DFT results

Nb2CuAl (space group I4/mmm)
functional: PBEsol
resistivity times mean free path, ρλ (mean over directions): 10.37 10⁻¹⁶ Ω m²
resistivity times mean free path, ρλ (in the basal plane): 8.033 10⁻¹⁶ Ω m²
resistivity times mean free path, ρλ (along c): 24.76 10⁻¹⁶ Ω m²
Poisson's ratio (Hill average): 0.351

V2MoPd (space group P4/mmm)
functional: PBEsol
resistivity times mean free path, ρλ (mean over directions): 7.502 10⁻¹⁶ Ω m²
resistivity times mean free path, ρλ (in the basal plane): 7.423 10⁻¹⁶ Ω m²
resistivity times mean free path, ρλ (along c): 7.666 10⁻¹⁶ Ω m²
Poisson's ratio (Hill average): 0.351
longitudinal speed of sound in a polycrystal: 5.925 km/s
transverse speed of sound in a polycrystal: 2.842 km/s

RhNiZn2 (space group P4/mmm)
functional: PBEsol
resistivity times mean free path, ρλ (mean over directions): 13.20 10⁻¹⁶ Ω m²
resistivity times mean free path, ρλ (in the basal plane): 12.64 10⁻¹⁶ Ω m²
resistivity times mean free path, ρλ (along c): 14.47 10⁻¹⁶ Ω m²
Poisson's ratio (Hill average): 0.316
longitudinal speed of sound in a polycrystal: 5.454 km/s
transverse speed of sound in a polycrystal: 2.827 km/s

RhAg2Ga (space group P4/mmm)
functional: PBEsol
resistivity times mean free path, ρλ (mean over directions): 17.64 10⁻¹⁶ Ω m²
resistivity times mean free path, ρλ (in the basal plane): 14.03 10⁻¹⁶ Ω m²
resistivity times mean free path, ρλ (along c): 36.30 10⁻¹⁶ Ω m²
Poisson's ratio (Hill average): 0.332
longitudinal speed of sound in a polycrystal: 4.715 km/s
transverse speed of sound in a polycrystal: 2.364 km/s

BaAg2Al (space group R-3m)
functional: PBEsol
resistivity times mean free path, ρλ (mean over directions): 14.88 10⁻¹⁶ Ω m²
resistivity times mean free path, ρλ (in the basal plane): 11.26 10⁻¹⁶ Ω m²
resistivity times mean free path, ρλ (along c): 41.80 10⁻¹⁶ Ω m²
Poisson's ratio (Hill average): 0.311
longitudinal speed of sound in a polycrystal: 3.455 km/s
transverse speed of sound in a polycrystal: 1.808 km/s

TiGa2Al (space group I-4m2)
functional: PBEsol
resistivity times mean free path, ρλ (mean over directions): 14.26 10⁻¹⁶ Ω m²
resistivity times mean free path, ρλ (in the basal plane): 13.68 10⁻¹⁶ Ω m²
resistivity times mean free path, ρλ (along c): 15.57 10⁻¹⁶ Ω m²
Poisson's ratio (Hill average): 0.196
longitudinal speed of sound in a polycrystal: 6.277 km/s
transverse speed of sound in a polycrystal: 3.859 km/s

WVIr2 (space group P4/mmm)
functional: PBEsol
resistivity times mean free path, ρλ (mean over directions): 6.178 10⁻¹⁶ Ω m²
resistivity times mean free path, ρλ (in the basal plane): 5.401 10⁻¹⁶ Ω m²
resistivity times mean free path, ρλ (along c): 8.675 10⁻¹⁶ Ω m²
Poisson's ratio (Hill average): 0.282
longitudinal speed of sound in a polycrystal: 5.486 km/s
transverse speed of sound in a polycrystal: 3.021 km/s

Ti2NbMg (space group P4/mmm)
functional: PBEsol
resistivity times mean free path, ρλ (mean over directions): 9.298 10⁻¹⁶ Ω m²
resistivity times mean free path, ρλ (in the basal plane): 8.745 10⁻¹⁶ Ω m²
resistivity times mean free path, ρλ (along c): 10.64 10⁻¹⁶ Ω m²
Poisson's ratio (Hill average): 0.330
longitudinal speed of sound in a polycrystal: 5.095 km/s
transverse speed of sound in a polycrystal: 2.567 km/s